First-principles data

Formula & Symmetry & System & Functional & Heat of solution of Ge on Nb's site [eV] & Heat of solution of Ge on Nb's site at saturation [eV] & Change of volume by one atom of Ge on Nb's site [Å³] \\
\hline
TaNbC2 & R-3m & dilute Ge solute & r²SCAN & 3.44 & 3.44 & 0.0 \\
β-Nb2C & P-31m & dilute Ge solute & r²SCAN & 3.11 & 4.36 & -0.6 \\